Computed values

## ordered Hf₀.₅Zr₀.₅O₂ (space group Pc, #7), Sc_Hf-Sc_Hf complex, polar orthorhombic phase, Hf and Zr in alternate (001) planes, charge -1, spin 1/2, about C1 symmetry, nucleus: O with 2 Zr at 2.04 to 2.14 Å and 1 Hf at 2.15 Å, 2.77 Å from the atom with the most spin
HSE06 results
remark: this charge is never the stable one
¹⁷O A-tensor eigenvalue of smallest magnitude: -0.90 MHz
principal component of A(¹⁷O) with the second-largest magnitude: -1.01 MHz
¹⁷O HFC principal value A_ii (greatest in magnitude): -14.2 MHz
core-polarisation term of the isotropic ¹⁷O HFCC: 3.47 MHz

## corundum (aluminum(III) oxide), Hf_Al-Hᵢ complex, charge -1, spin 1/2, about C1 symmetry, nucleus: O with 4 Al at 1.84 to 1.98 Å, 3.2 Å from the atom with the most spin
HSE06 results
¹⁷O A-tensor eigenvalue of smallest magnitude: -22.9 MHz
principal component of A(¹⁷O) with the second-largest magnitude: -23.1 MHz
¹⁷O HFC principal value A_ii (greatest in magnitude): -29.0 MHz
core-polarisation term of the isotropic ¹⁷O HFCC: 0.92 MHz

## low quartz (silicon(IV) oxide), Ge_Si-Naᵢ complex, charge 0, spin 1/2, about C1 symmetry, nucleus: O with 1 Si at 1.59 Å and 1 Ge at 1.82 Å, 1.82 Å from the atom with the most spin
HSE06 results
remark: this charge is never the stable one
¹⁷O A-tensor eigenvalue of smallest magnitude: -99.1 MHz
principal component of A(¹⁷O) with the second-largest magnitude: -99.7 MHz
¹⁷O HFC principal value A_ii (greatest in magnitude): -182 MHz
core-polarisation term of the isotropic ¹⁷O HFCC: 21.2 MHz

## rutile germanium(IV) oxide (space group P4₂/mnm, #136), Cu_Ge center, charge -2, spin 1/2, about C2h symmetry, nucleus: O with 2 Ge at 1.79 Å and 1 Cu at 2.05 Å, 2.05 Å from the atom with the most spin, mean of 2 alike
HSE06 results
¹⁷O A-tensor eigenvalue of smallest magnitude: -0.47 MHz
principal component of A(¹⁷O) with the second-largest magnitude: -0.66 MHz
¹⁷O HFC principal value A_ii (greatest in magnitude): -5.72 MHz
core-polarisation term of the isotropic ¹⁷O HFCC: 0.61 MHz

## rutile tin(IV) oxide, N_O-N_O complex, charge 0, spin 1, about C2h symmetry, nucleus: O with 3 Sn at 2.06 to 2.08 Å, 2.92 Å from the atom with the most spin, mean of 4 alike
HSE06 results
¹⁷O A-tensor eigenvalue of smallest magnitude: -0.17 MHz
principal component of A(¹⁷O) with the second-largest magnitude: 0.55 MHz
¹⁷O HFC principal value A_ii (greatest in magnitude): -5.17 MHz
core-polarisation term of the isotropic ¹⁷O HFCC: 1.39 MHz

## MgO (space group Fm-3m), Al on Mg's site next to B on Mg's site, charge +1, spin 1/2, about Cs symmetry, nucleus: O with 5 Mg at 1.96 to 2.05 Å, 2.76 Å from the atom with the most spin
HSE06 results
¹⁷O A-tensor eigenvalue of smallest magnitude: -36.9 MHz
principal component of A(¹⁷O) with the second-largest magnitude: -36.9 MHz
¹⁷O HFC principal value A_ii (greatest in magnitude): -50.5 MHz
core-polarisation term of the isotropic ¹⁷O HFCC: 2.86 MHz

## cubic yttrium sesquioxide, Ca_Y-F_O complex, charge -1, spin 1/2, on the Y site with 6 O at a mean 2.28 Å, about C1 symmetry, nucleus: O with 4 Y at 2.21 to 2.28 Å, 2.25 Å from the atom with the most spin
HSE06 results
¹⁷O A-tensor eigenvalue of smallest magnitude: -10.7 MHz
principal component of A(¹⁷O) with the second-largest magnitude: -11.0 MHz
¹⁷O HFC principal value A_ii (greatest in magnitude): -21.6 MHz
core-polarisation term of the isotropic ¹⁷O HFCC: 2.26 MHz

## B4 zinc monoxide, Ag_Zn-In_Zn complex, charge +1, spin 1/2, about C1 symmetry, nucleus: O with 3 Zn at 1.93 to 1.99 Å and 1 Ag at 2.07 Å, 2.07 Å from the atom with the most spin
HSE06 results
¹⁷O A-tensor eigenvalue of smallest magnitude: 2.11 MHz
principal component of A(¹⁷O) with the second-largest magnitude: 2.32 MHz
¹⁷O HFC principal value A_ii (greatest in magnitude): -71.4 MHz
core-polarisation term of the isotropic ¹⁷O HFCC: 20.9 MHz

## monoclinic zirconium(IV) oxide, Ag_Zr center, charge +2, spin 1/2, about C1 symmetry, nucleus: O with 3 Zr at 2.07 to 2.13 Å, 2.67 Å from the atom with the most spin
HSE06 results
remark: a lower, rearranged state exists
¹⁷O A-tensor eigenvalue of smallest magnitude: 2.19 MHz
principal component of A(¹⁷O) with the second-largest magnitude: 2.46 MHz
¹⁷O HFC principal value A_ii (greatest in magnitude): -31.1 MHz
core-polarisation term of the isotropic ¹⁷O HFCC: 9.37 MHz

## beta-Ga2O3 (space group C2/m), Mg on Ga's site next to Mg on Ga's site, charge 0, spin 1, on the Ga site with 4 O at a mean 1.84 Å and the Ga site with 6 O at a mean 2.00 Å, about C1 symmetry, nucleus: O with 3 Ga at 1.87 to 2.02 Å, 3.96 Å from the atom with the most spin
HSE06 results
¹⁷O A-tensor eigenvalue of smallest magnitude: -6.23 MHz
principal component of A(¹⁷O) with the second-largest magnitude: -6.35 MHz
¹⁷O HFC principal value A_ii (greatest in magnitude): -69.2 MHz
core-polarisation term of the isotropic ¹⁷O HFCC: 17.9 MHz

## bixbyite diindium trioxide (space group Ia3̄, #206), Os_In center, charge +1, spin 1, on the In site with 6 O at a mean 2.18 Å, about Ci symmetry, nucleus: O with 1 Os at 2.05 Å and 3 In at 2.19 to 2.26 Å, 2.05 Å from the atom with the most spin, mean of 2 alike
HSE06 results
¹⁷O A-tensor eigenvalue of smallest magnitude: 1.75 MHz
principal component of A(¹⁷O) with the second-largest magnitude: 4.04 MHz
¹⁷O HFC principal value A_ii (greatest in magnitude): -4.77 MHz
core-polarisation term of the isotropic ¹⁷O HFCC: 1.00 MHz

## HfO₂ (hafnium(IV) oxide) (space group Pca2₁, #29), N_O-Sr_Hf complex, charge 0, spin 1/2, on the O site with 3 Hf at a mean 2.10 Å, about C1 symmetry, nucleus: O with 1 N at 1.38 Å and 4 Hf at 2.25 to 2.66 Å, 1.38 Å from the atom with the most spin
HSE06 results
remark: the electron may be partly the host's own
¹⁷O A-tensor eigenvalue of smallest magnitude: 10.3 MHz
principal component of A(¹⁷O) with the second-largest magnitude: 14.0 MHz
¹⁷O HFC principal value A_ii (greatest in magnitude): -67.7 MHz
core-polarisation term of the isotropic ¹⁷O HFCC: 20.1 MHz

## hexagonal lanthanum sesquioxide (space group P3̄m1, #164), Cr_La center, charge -2, spin 5/2, about C1 symmetry, nucleus: O with 1 Cr at 2.03 Å and 3 La at 2.35 to 2.43 Å, 2.03 Å from the atom with the most spin, mean of 2 alike
HSE06 results
remark: this charge is never the stable one; the ground state is unsure
¹⁷O A-tensor eigenvalue of smallest magnitude: 0.77 MHz
principal component of A(¹⁷O) with the second-largest magnitude: -0.85 MHz
¹⁷O HFC principal value A_ii (greatest in magnitude): 3.28 MHz
core-polarisation term of the isotropic ¹⁷O HFCC: 0.12 MHz

## HfSiO4 (space group I41/amd), vanadium (V, which isn't a vacancy) on Hf's site, charge 0, spin 1/2, about D2d symmetry, nucleus: O with 1 Si at 1.62 Å and 2 Hf at 2.12 to 2.26 Å, 4.04 Å from the atom with the most spin, mean of 8 alike
HSE06 results
¹⁷O A-tensor eigenvalue of smallest magnitude: 0.00 MHz
principal component of A(¹⁷O) with the second-largest magnitude: -0.01 MHz
¹⁷O HFC principal value A_ii (greatest in magnitude): -0.71 MHz
core-polarisation term of the isotropic ¹⁷O HFCC: 0.05 MHz

## rutile titanium(IV) oxide, Tc_Ti center, charge -1, spin 1, about D2h symmetry, nucleus: O with 3 Ti at 1.93 to 1.99 Å, 5.39 Å from the atom with the most spin, mean of 4 alike
HSE06 results
¹⁷O A-tensor eigenvalue of smallest magnitude: -0.06 MHz
principal component of A(¹⁷O) with the second-largest magnitude: -0.11 MHz
¹⁷O HFC principal value A_ii (greatest in magnitude): -0.59 MHz
core-polarisation term of the isotropic ¹⁷O HFCC: 0.10 MHz

## zircon-type ZrSiO₄, La_Zr-La_Zr complex, charge +2, spin 2, about C2 symmetry, nucleus: O with 1 Si at 1.60 Å, 1 Zr at 2.15 Å and 1 La at 2.46 Å, 2.4 Å from the atom with the most spin, mean of 2 alike
HSE06 results
remark: the defect's images may have set the spin's place
¹⁷O A-tensor eigenvalue of smallest magnitude: 2.91 MHz
principal component of A(¹⁷O) with the second-largest magnitude: 3.08 MHz
¹⁷O HFC principal value A_ii (greatest in magnitude): -11.1 MHz
core-polarisation term of the isotropic ¹⁷O HFCC: 3.95 MHz